compound	space group	case	functional	remark	result
GaAl4N2As3	R3m	-	r2SCAN	-	mean atomic volume 17.6 Å³ per atom
Y$_{2}$O$_{2}$BrI	#99	nanosheet, 2L	rVV10	-	ionization potential 6.29 eV
In5Al2Sb7	Cm	Sn substituting for In (site 1 of 5), 1 in 15	OFR2	doubtful: it includes the strain energy of another functional's geometry	ΔE$_{sub}$ 0.87 eV
In$_{2}$O$_{3}$	#148	(11$\bar{2}$0) facet, 8.3 Å thick film	PBEsol	-	surface energy 1.19 J/m2